{"formula": "orthorhombic HgCd2Se2S", "sg": "Cmc21", "xc": "r2SCAN+rVV10", "linear pressure coefficient of Eg [meV/GPa]": 35.1, "calculated slope of Eg versus the natural logarithm of volume [eV]": -1.97, "calculated direct-gap volume deformation potential aV [eV]": -1.97, "bulk modulus (K) [GPa]": 56.3}
{"formula": "CaTiO3", "sg": "P21/c", "xc": "r2SCAN", "average Bader volume per Ca atom [Å³]": 11.9, "average Bader volume per Ti atom [Å³]": 7.8, "average Bader volume per O atom [Å³]": 14.9}
{"formula": "Nb4Fe2C", "sg": "Fd-3m", "xc": "r2SCAN", "calculated Eg [eV]": 0.00}
{"formula": "tetragonal Sc2Ir5ZnB2", "sg": "P4/mbm", "xc": "r2SCAN", "formation energy per atom [eV atom⁻¹]": -0.85}
{"formula": "hexagonal Sc4GeC2Sb", "sg": "P-6m2", "xc": "r2SCAN", "width of the photon-energy range with hyperbolic dispersion [eV]": 0.29, "avg. Im ε_inter for λ from 800 to 2500 nm": 16}
{"formula": "tetragonal SrMgPdSn2", "sg": "P4/nmm", "xc": "r2SCAN", "plasma energy ħω_p [eV]": 4.27, "rms band velocity at the Fermi level [×10⁵ m/s]": 6.61, "ρλ [×10⁻¹⁶ Ω m²]": 18.9, "minimum plasma frequency [eV]": 3.40, "maximum plasma frequency [eV]": 4.64, "figure of merit ρλ along the optimal transport axis [×10⁻¹⁶ Ω m²]": 16.2}
{"formula": "orthorhombic Ti6IrSn", "sg": "Amm2", "xc": "r2SCAN", "formation energy per atom [eV atom⁻¹]": -0.39}
{"formula": "tetragonal CaIr3Ga4", "sg": "P4/mmm", "xc": "r2SCAN", "formation energy per atom [eV atom⁻¹]": -0.54}
{"formula": "orthorhombic W3Mo3B4", "sg": "Amm2", "xc": "r2SCAN", "Re(ε) at 633 nm": -11, "ε2 at 633 nm": 23}
{"formula": "monoclinic C5H7N9", "sg": "Pc", "xc": "r2SCAN+rVV10", "effective mass of electrons [m0]": 5.90}
{"formula": "cubic TaFeRu2", "sg": "Fm-3m", "xc": "r2SCAN", "elastic stiffness C11 [GPa]": 410, "elastic stiffness C12 [GPa]": 176, "elastic stiffness C44 [GPa]": 125}
{"formula": "rhombohedral SrZn3(CO3)4", "sg": "R32", "xc": "HSE06", "calculated Eg (direct) [eV]": 6.14, "calculated band gap with SOC [eV]": 5.97}
{"formula": "Zr3Ni20B6", "sg": "Fm-3m", "xc": "r2SCAN", "Zr 4d orbital occupancy per atom": 3.1, "DOS-weighted average of E − EF over occupied Zr 4d states [eV]": -3.23, "Ni 3d orbital occupancy per atom": 8.8, "DOS-weighted average of E − EF over occupied Ni 3d states [eV]": -2.25, "B 2p orbital occupancy per atom": 2.9, "DOS-weighted average of E − EF over occupied B 2p states [eV]": -4.65}
{"formula": "monoclinic ScZr2Ag", "sg": "Cm", "xc": "r2SCAN", "plasma energy ħω_p [eV]": 2.52, "rms band velocity at the Fermi level [×10⁵ m/s]": 2.61, "ρλ [×10⁻¹⁶ Ω m²]": 22.2, "minimum plasma frequency [eV]": 2.14, "maximum plasma frequency [eV]": 2.83, "figure of merit ρλ along the optimal transport axis [×10⁻¹⁶ Ω m²]": 17.2}
{"formula": "tetragonal Ca4AuZn2", "sg": "I4/mmm", "xc": "r2SCAN", "plasma energy ħω_p [eV]": 3.97, "rms band velocity at the Fermi level [×10⁵ m/s]": 5.21, "ρλ [×10⁻¹⁶ Ω m²]": 18.1, "minimum plasma frequency [eV]": 3.80, "maximum plasma frequency [eV]": 4.28, "figure of merit ρλ along the optimal transport axis [×10⁻¹⁶ Ω m²]": 16.9}
{"formula": "orthorhombic La2NiGe", "sg": "Pnma", "xc": "r2SCAN", "La 5d orbital occupancy per atom": 2.2, "DOS-weighted average of E − EF over occupied La 5d states [eV]": -1.88, "La 4f orbital occupancy per atom": 0.2, "DOS-weighted average of E − EF over occupied La 4f states [eV]": -1.39, "Ni 3d orbital occupancy per atom": 8.8, "DOS-weighted average of E − EF over occupied Ni 3d states [eV]": -1.87}